conversion of surface-bound cyclo[C(CHCH3)CHCHCHCHCH] to cyclo[C(CHCH2)CHCHCHCHCH] by O adatoms, with OH* as co-product, on Mo(110) / r2SCAN+rVV10//rev-vdW-DF2 (remark: the same calculation in rev-vdW-DF2 missed its lab check) / activation barrier from the separately adsorbed reactants: 1.17 eV